| Compound | Symmetry | Case | Functional | Remark | Result |
|---|---|---|---|---|---|
| phosphosilicate glass with one P to eight Si (modelled as Si32P4O74) | - | reaction Si-O + HCl → Si-Cl + H-O of one molecule with one Si-O bond, at one 1.61 Å bond picked as typical, with the attacked Si bonded to 4 O, and the leaving O to 2 Si at an angle of 158° to the bond | r2SCAN+rVV10 | barely checked against measurements; the glass is a bond-switching model; probably about 0.2 eV too low, to judge by coupled cluster on molecules | ETS (vs. free gas + empty glass) 1.83 eV; activation energy Ea from the lowest-energy pre-reaction state at the bond 2.18 eV |
| gas-phase formation of Sc(NH2NH)Cl2 and HCl from ScCl3 and N2H4 by protonolysis | - | - | transition-state theory with Eckart tunneling on ωB97M-V//ωB97X-D3(BJ) | this method missed its lab check on rates; overstated, as the saddle lies below the reactants; the pair may be trapped as a complex | log10 of the reaction efficiency k/k_coll at 100 °C in the high-pressure limit -3.4; log10 of the reaction efficiency k/k_coll at 200 °C in the high-pressure limit -3.1; log10 of the reaction efficiency k/k_coll at 300 °C in the high-pressure limit -3.2; log10 of the reaction efficiency k/k_coll at 400 °C in the high-pressure limit -3.3 |
| Ru + Re system (two neutral atoms in free space) | - | lowest state found, V(r)/(Z_1Z_2e²/4πε_0r) | scalar-relativistic r2SCAN | not checked against measurements | screening function χ at an internuclear separation of 0.8 Å 0.0110; screening function χ at an internuclear separation of 0.9 Å 0.00724; screening function χ at an internuclear separation of 1 Å 0.00477 |
| gas-phase dissociation GaMe(iPr)⁻ → Ga(iPr) + CH3⁻ | - | - | ωB97M-V//ωB97X-D3(BJ) | not checked against measurements | dissociation energy (T = 0 K) 2.44 eV |
| anatase-type TiO2 with Sn occupying 1 of the Ti sites in 8 formula units | - | biaxially strained (101) film, ε = 0%, space group P-42m | LDA | not checked against measurements | calculated VBM–CBM gap 2.2 eV |
| C–H bond cleavage in chemisorbed CH, leaving C and H adatoms on Ni(111) | - | - | harmonic transition-state theory on rev-vdW-DF2 | this method missed its lab check on barriers | decadic logarithm of the forward rate coefficient in s⁻¹ at 200 °C 0.7; decadic logarithm of the forward rate coefficient in s⁻¹ at 300 °C 3.0; decadic logarithm of the forward rate coefficient in s⁻¹ at 400 °C 4.5; log10 of the site-normalized backward rate constant in s⁻¹ at unit coverages, 300 °C 6.2 |
| a-SiBCN containing 8 at.% H (Si28B24N54C8H10 cell) | - | reaction Si-N + HF → Si-F + H-N of one molecule with one Si-N bond, one reaction site chosen for its low-lying saddle point, scissile bond 1.8 Å, target Si with a first shell of 3 N and 1 C, leaving N shared by 3 Si at 100° and 107° to the scissile bond | rev-vdW-DF2 on r2SCAN+rVV10 geometries | the same calculation in r2SCAN+rVV10 missed its lab check on reaction energies; the glass is a bond-switching model; this glass's gap and easiest reactions may be those of defects; the attacked bond doesn't fully break | ΔrE relative to the infinitely separated molecule and glass, negative if exoergic -0.85 eV |
| elementary step CH2C(C)CH* → CH2CC* + CH* over Ru(0001) in the presence of 3.9 preadsorbed CN species per nm² | - | slab area 1.02 × 10⁻¹⁴ cm² per cell | harmonic transition-state theory on r2SCAN+rVV10//rev-vdW-DF2 | the same calculation in rev-vdW-DF2 missed its lab check on clean surfaces' barriers | decadic logarithm of the forward rate coefficient in s⁻¹ at 200 °C 6.0; decadic logarithm of the forward rate coefficient in s⁻¹ at 300 °C 7.3; decadic logarithm of the forward rate coefficient in s⁻¹ at 400 °C 8.3 |
| K + Cu system (two neutral atoms in free space) | - | lowest electronic state obtained, classical binary collision, repulsive part of the potential only, energy in the centre-of-mass frame | scalar-relativistic MP2 | not checked against measurements | MTCS at 100 eV 3.19 Å²; MTCS at 300 eV 1.88 Å²; MTCS at 1000 eV 1.01 Å²; MTCS at 3000 eV 0.492 Å² |
| elementary step CHCC* → CH* + C2* on CoAl(110) with mixed Al/Co termination | - | - | harmonic transition-state theory on rev-vdW-DF2 | this method missed its lab check on barriers; the barrier may be too low, as DFT didn't follow the whole path | decadic logarithm of the forward rate coefficient in s⁻¹ at 200 °C 4.9; decadic logarithm of the forward rate coefficient in s⁻¹ at 300 °C 6.3; decadic logarithm of the forward rate coefficient in s⁻¹ at 400 °C 7.3 |
| aqueous-phase silicon–nitrogen bond hydrolysis assisted by H3PO4 in silicon nitride modeled as the Si(NH2)3-NHSi(OH)3 cluster | - | 3 additional explicit water molecules, 1 M etchant, associative mechanism | ωB97M-V/C-PCM//B3LYP-D4 | this method missed its lab check; probably overstates the barrier, as another protonated group would leave first; another path, with a much lower barrier, may be taken instead; ωB97M-V's Si-N barriers are far below those from measured etch rates | effective activation Gibbs energy at 25 °C (maximum rise above the lowest preceding minimum, reactants and off-path minima included) 83.2 kJ mol⁻¹; log10 of the reaction rate per bond in 1/s from the Eyring equation at 25 °C with 1 M etchant -1.8 |
| amorphous InGaZnO4 of low density (4.75 g/cm³) | - | O atom (bonded to 2 In and 1 Ga; 3.79 Å from the defect) at an O vacancy holding two H (charge +2; as one H on metal and a hydroxyl; the missing O was bonded to 1 In and 3 Zn; nearest metals Zn at 1.9 Å, In at 1.9 Å, Zn at 2.0 Å, Zn at 3.1 Å and Zn at 3.2 Å) | r2SCAN | not checked against measurements; a learned potential made the glass; without the cell's charged background, about 0.2 eV higher per unit of positive charge; with the core hole its sign may differ | O 1s binding energy shift without final-state effects, relative to the O average in the defect-free film 0.37 eV; defect-induced initial-state shift in the O 1s binding energy of the same atom 0.18 eV |
| Ca-doped SrTiO3 perovskite (2 Ca replacing Sr per 8 f.u.) | - | single quasirandom supercell optimized at zero stress, Pmm2, pseudocubic axes ordered a ≤ b ≤ c | PBEsol on r2SCAN+rVV10 geometries | this method missed its lab check | electronic contribution to the permittivity along a 6.25; optical dielectric constant along the b axis 6.23; optical-frequency dielectric constant for E ∥ c 5.97 |
| bixbyite In2O3 | Ia-3 | Mo on In's site, on the In site with 6 O neighbours at a mean 2.19 Å, net spin 0 μB at charge +3 and 1 μB at charge +2 | HISS | - | mass-weighted structural difference ΔQ = (Σ mi ΔR_i²)^½ between charge states +3 and +2 1.95 amu^½ Å; peak atomic displacement for the +3/+2 charge-state pair 0.11 angstrom |
| complex of one gallium vacancy and one oxygen atom substituting for nitrogen at the (10-10)-oriented 180° domain wall of wurtzite GaN | - | (10-10) IDB*, defect charge q = -2, sites (0.333, 0.667, 0) and (0.333, 0.667, -0.5) referred to the non-polar parent structure, wall area per defect 99 Å² | PBEsol on r2SCAN+rVV10 geometries | not checked against measurements; the defect partly reverses its neighbours; uncorrected for its images' field, which can attract the wall | trapping energy of the defect at the domain wall, positive if attractive 0.169 eV; absolute difference in defect energy between the two domains 0.948 eV |
| monoclinic HfO2 | - | Mo_Hf, charge -2, spin 1, about C1 symmetry, nucleus: Mo with 6 O at 2.06 to 2.36 Å, part of the defect and with the most spin | DD-PBE0 on HSE06 geometries | this charge is never the stable one | local spin population from Voronoi analysis 1.785 electrons |
| gas-phase ion-pair formation e⁻ + iPrNH2 → NHiPr⁺ (rearranged) + H⁻ + e⁻ | - | parent molecule: isopropylamine | ωB97M-V//ωB97X-D3(BJ) | not checked against measurements | thermodynamic threshold (T = 0 K) 8.24 eV |
| rutile TiO2 with 1 Ti replaced by Al and 1 by Sb in a supercell of 16 formula units | - | lowest arrangement found, stress-free, space group Fmm2, the ideal rutile cell's axes a ≤ b, single domain at 0 K and fixed strain | LDA | the same calculation in r2SCAN+rVV10 missed its lab check; the cell is polar, so this may be a frozen ferroelectric's response; undoped rutile TiO2 comes out much too soft | ΔD/(ε0 ΔE) along c between E = ±1 MV/cm 192; induced polarization at 1 MV/cm in the stiffer direction along the c axis 16.29 μC/cm2; stored energy density U for a 1 MV/cm field in the less polarizable sense of the c axis 7.42 J/cm³; induced polarization P_ind at E = 1 MV/cm (along c, softer polarity) 17.59 μC/cm2; energy stored per unit volume at 1 MV/cm with the field along c in the more easily polarised sense 8.22 J/cm³ |
| diffusion of the interstitial H in bulk diamond-cubic Si | - | charge -1 | HSE06 | not checked against measurements; no finite-size charge correction | migration energy 0.46 eV |
| clean RuAl(110) slab | - | surface Ru atom (bonded to 6 Al and 4 Ru, and to C of the adsorbate; 0.2 Å above the adsorbate-free surface's top heavy atom) beside reacted CF3 (split into CF (on Ru) and 2 × F (on Al and Ru)), θ = 1.00 nm⁻² | r2SCAN on r2SCAN+rVV10 geometries | other products may be lower | ground-state Bader charge of Ru -1.33 e; Bader charge on core-ionised Ru, counting the hole's positive charge -1.36 e |
| 4H-SiC | P63mc | interstitial Pd | r2SCAN with HSE06 band edges | a lower state may be missing; a further charge may be stable | highest stable charge q 2 e; lowest charge state that is stable 0.00 e |
| amorphous In-Ga-Zn oxide (In:Ga:Zn = 4:2:3) | - | In atom (bonded to 6 O; 3.33 Å from the defect) at an O vacancy holding one H (charge +1; as H on metal; the missing O was bonded to 2 In and 2 Ga; nearest metals Ga at 1.8 Å, Ga at 2.1 Å, In at 2.5 Å, In at 2.5 Å and Zn at 3.2 Å) | LAK on r2SCAN geometries | such values missed their lab check, which had only other elements; a learned potential made the glass | ¹¹⁵In quadrupolar coupling constant C_Q -260 MHz |
| bare Mo(110) | - | W atom (in F5W; bonded to 5 F, and to 2 Mo of the surface) of the adsorbed product of the step WF6 → WF5* + F*, coverage 0.89 per nm² | r2SCAN ΔSCF on r2SCAN+rVV10 geometries | not checked against measurements; the product may have lower forms; less sure for a transition metal in a compound | EB(W 4f7/2) + Φ(adsorbate-free surface) − EB(W 4f7/2 of W bonded to 6 F in gas-phase WF6) -8.36 eV; initial-state W 4f7/2 binding energy shift (vs. W bound to 6 F in gaseous WF6, work function of the adsorbate-free surface added) -3.79 eV; final-state (FS) term of the W 4f7/2 CLS (ref. W bound to 6 F in WF6 gas, adsorbate-free surface WF added) -4.57 eV |
| Zn–C2H5 bond cleavage in adsorbed Zn(C2H5) to give adsorbed fragments on W(110) | - | - | rev-vdW-DF2 | this method missed its lab check | Ea from the adsorbed reactant 0.22 eV |
| freestanding ZrO2 membrane with (-101) faces and 16 cation layers, derived from the monoclinic P21/c polymorph | - | before adsorption | one-shot HSE06 on r2SCAN+rVV10 orbitals and geometries | not checked against measurements; the k-mesh can miss a band edge | ionization energy averaged over both surfaces 7.30 eV; mean of the top- and bottom-surface EAs 1.95 eV; calculated VBM–CBM gap (counting any surface states) 5.4 eV |
| a-SiOCN containing 11 at.% H (Si40O40N18C10H14 cell) | - | reaction Si-C + NH3 → Si-NH2 + H-C of one molecule with one Si-C bond, at a representative 1.86 Å Si–C bond, attacked Si coordinated by 2 O, 1 N and 1 C, leaving C by 2 H and 2 Si at 109°, 110° and 112° to the bond | rev-vdW-DF2 on r2SCAN+rVV10 geometries | barely checked against measurements; the glass is a bond-switching model; probably about 0.2 eV too low, to judge by coupled cluster on molecules | ETS (vs. free gas + empty glass) 1.90 eV; activation energy Ea from the lowest-energy pre-reaction state at the bond 2.42 eV |
| alpha-quartz SiO2 | P3_221, #154 | Vac_O-B_Si complex, total spin moment of 0 μB in the +1 charge state and 1 μB in the 0 charge state, with a metastable structure in the +1 charge state | HISS | the carrier changes its orbital on the way; such barriers missed their lab check, and real ones can be far lower | Marcus barrier height for electron trapping at the defect with charge +1 0.33 eV; classical hole-capture energy barrier from the crossing of the configuration-coordinate curves, initial charge 0 0.75 eV; hole capture barrier from Marcus theory (initial charge state 0) 0.25 eV |
| reaction of TiI4 with SiH4 to form Ti(SiH3)I3 and HI in the gas phase | - | - | r2SCAN-D4//ωB97X-D3(BJ) | not checked against measurements | ΔH‡(298 K) relative to separated reactants on the singlet surface 193.0 kJ mol⁻¹ |
| NH2/NH-terminated β-Si3N4(0001) with 6.0 NH2 nm⁻² and 6.0 NH nm⁻² | - | surface N atom (bonded to 2 H and Si, and to Hf of the adsorbate; 0.1 Å above the adsorbate-free surface's top heavy atom; one of 3 alike) beside the adsorbed product of the step Hf-N-H* + Ti(NMe2)4 → Hf-N-Ti(NMe2)3* + HNMe2 (earlier: HfCl4 binds at N-H and loses Cl as HCl, then NH3 replaces the grafted group's Cl with NH2, releasing HCl (three times)), θ = 0.67 nm⁻² | r2SCAN on r2SCAN+rVV10 geometries | the product may have lower forms | ground-state Bader charge of N -1.62 e; Bader charge on core-ionised N, counting the hole's positive charge -1.45 e; highest minus lowest initial-state N 1s core-level shift (CLS) among like atoms 0.15 eV |
| amorphous In-Ga-Zn oxide (In:Ga:Zn = 2:3:1) | - | In atom (neighbours O at 2.08, 2.09, 2.14 and 2.31 Å; H at 2.07 Å; nearest metal Ga at 2.95 Å; 1.93 Å from the defect) at an O vacancy holding one H (charge 0; as H on metal; the missing O was bonded to 1 In and 2 Ga; nearest metals Ga at 1.9 Å, In at 1.9 Å, Ga at 2.1 Å, Ga at 3.1 Å and Ga at 3.6 Å) | HSE06 on r2SCAN geometries | a learned potential made the glass; this form is never the stable one in HSE06 | l = 0 component of the spin population in the atom's PAW augmentation sphere 0.051 electrons; p-orbital spin population in the atom's PAW sphere 0.029 electrons; d contribution to the atomic spin moment inside the PAW sphere 0.008 electrons |
| anatase TiO2 | - | Mn_i | r2SCAN | - | d_min(Mn–O), q = +6 1.69 angstrom; d_min(Mn–O), q = +2 1.90 angstrom |
| elementary step CCC* → C2* + C* on Mo3Si(110) with Si termination | - | - | rev-vdW-DF2 | this method missed its lab check | Ea from the adsorbed reactant 1.23 eV |